r²SCAN predicts that IrZr10Sb5 (space group C2) has an a-axis length of 12.48 Å, a unit cell dimension b of 11.15 Å and a c-axis length of 5.603 Å.

r2SCAN+D3(BJ)-ATM predicts that Zr2I2BrCl (space group P1) has a harmonic average of the effective mass of holes over crystal directions of 1.084 mₑ and an energy relative to the composition-weighted average of ZrICl and ZrIBr in their Cm forms of 1.760 meV per atom.

PET-MAD-S 1.6 (machine-learned potential) gives Al5P2As3 (space group C2) a min. optical phonon freq. at Γ (imag. as negative) of 126.5 cm-1.

r²SCAN predicts that CoPTe (010) (space group P21/c) (14.4-Å-thick slab) has a vacuum work function of 4.8 eV.

r²SCAN gives InPd4Pt2 (001) (space group C2/m) (12.5-Å-thick slab) a vacuum work function of 5.3 eV.

r²SCAN gives a Hg_Zn center in ZnRuMnV (space group F-43m) (1-in-8 replacement) (remark: doubtful) a density of states within about 0.4 eV of the Fermi energy of 0.624 states/eV per atom, a spin polarization P close to the Fermi level of -34.72 %, a total spin magnetic moment of the cell of 16.9 μ_B and a maximum atom-resolved spin moment of 3.417 μ_B.

GGA-PBEsol predicts that a neutral Sn_Mg center (13-fold site) in Sn2CoMg6 (space group P-62m) (supercell size: 27 atoms) has a density of states within about 0.4 eV of the Fermi energy of 0.418 states/eV per atom, a spin polarization P close to the Fermi level of -3.16 % and a maximum atom-resolved spin moment of 0.896 μ_B.

r2SCAN+SOC gives a Ge_Al center (12-fold site) in Al5PtTi (space group P4/mmm) (1-in-20 replacement) a density of states within about 0.4 eV of the Fermi energy of 0.453 states/eV per atom.

HSE predicts that Zr3HfS6 (010) (space group C2/m) (5.3-Å-thick slab) (remark: doubtful) has a vacuum work function of 4.3 eV.

PET-MAD-S 1.6 (machine-learned potential) gives In substituting for Al (6-fold site) in Pt2Al3 (space group P-3m1) (1 in 27) a substitution energy of 1.3 eV.

r²SCAN predicts that a neutral Si vacancy (site 1 of 3) in Ca2RhPt3Si4 (space group P-4m2) (40-atom cell) has a density of states within about 0.4 eV of the Fermi energy of 0.409 states/eV per atom.

GAM gives chalcopyrite silver aluminum sulfide (space group I-42d) an elastic stiffness constant C44 of 30.95 GPa, a ν_VRH of 0.318, a longitudinal acoustic velocity (polycrystalline average) of 4.804 km/s, a polycrystalline transverse sound velocity of 2.481 km/s and a Debye temperature ΘD from the average sound velocity of 293.4 K.

GGA-PBEsol predicts that CoFe3Mn6Ge6 (space group P312) has a net magnetization of 1.4 μB/atom.

HSE predicts that a neutral Sb_Mg center (site 1 of 3) in Sn3Mg4Ba2Sb (space group P-4m2) (relative to the pure elements, supercell of 40 atoms) (remark: doubtful: it includes the strain energy of another functional's geometry) has an E_f of 1.0 eV.

r²SCAN gives a neutral V_As center (next to 2 B and 2 Ga) in Ga3BN2As2 (space group Cm) (relative to the pure elements, supercell of 32 atoms) an E_f of 2.5 eV.

GGA-PBEsol gives Al4Cu2Ag (space group R-3m) a density of states within about 0.2 eV of the Fermi energy of 0.290 states/eV per atom.

r2SCAN+SOC gives Pd2ScMg2 (space group P-3m1) (remark: doubtful: it includes the strain energy of another functional's geometry) an E_f of -0.6 eV/atom.

r²SCAN gives AlIn2ScN4 (100) (space group I-4) (12.0-Å-thick slab) an ionization potential (IP) of 5.4 eV.

GGA-PBEsol predicts that the (11-20) surface of SrAuBi (space group P-6m2) (14.3 Å film) has a density of states within about 0.2 eV of the Fermi energy of 0.349 states/eV per atom.

r²SCAN gives In2CuAu6 (space group P42/mnm) a cell volume per atom of 18 Å³/atom.

GGA-PBEsol predicts that Nb12Se3S (space group Fm-3) has an E_f of -0.3 eV/atom.

GGA-PBEsol predicts that a neutral In_Au center in In5AuSc (space group P4/mmm) (relative to the pure elements, supercell of 28 atoms) has an E_f of 1.5 eV.

GGA-PBEsol predicts that Cd2Zn2Mg4TeSSe6 (space group Cm) has an E_f of -0.9 eV/atom.

SG4 gives NiPd2Sc3 (10-10) (space group P-3m1) (11.8-Å-thick slab) a vacuum work function of 3.2 eV.

PBEsol+D3(BJ) predicts that Ga2Mg (110) (space group I4/mmm) (8.6-Å-thick slab) has a vacuum work function of 3.9 eV.

MACE-MPA-0 (machine-learned potential) predicts that La2PdAs (space group Cmcm) has a min. optical phonon freq. at Γ (imag. as negative) of 36.18 cm-1.

HSE gives ZnMg3Ca (001) (space group P21/m) (7.8-Å-thick slab) (remark: doubtful: it includes the strain energy of another functional's geometry) a surface energy γ of 0.7 J m⁻².

MACE-MPA-0 (machine-learned potential) predicts that the (11-20) surface of K6O2Se (space group P-31m) (3.4 Å film) has a surface energy γ of 0.3 J m⁻².

r2SCAN+rVV10 predicts that Ni4FeZr (space group F-43m) has a density of states within about 0.4 eV of the Fermi energy of 0.848 states/eV per atom, a spin polarization P close to the Fermi level of -54.79 % and a maximum atom-resolved spin moment of 3.229 μ_B.

r²SCAN gives a neutral V_Ni center (next to 8 Ni and 2 P) in Ni11HfP (space group C2/m) (supercell size: 26 atoms) an average outward movement of the atoms coordinating the defect site of -0.088 Å and a greatest distance moved by any host atom of 0.140 Å.

r²SCAN predicts that AlRh5 (space group P4/mmm) has an E_f of -0.3 eV/atom.

GGA-PBEsol predicts that a (100)-oriented film of TaHfSi (thickness t ≈ 11 Å (ordered-cell indices), Nb substitution at the outermost Ta sites) has a density of states within about 0.2 eV of the Fermi energy of 0.747 states/eV per atom.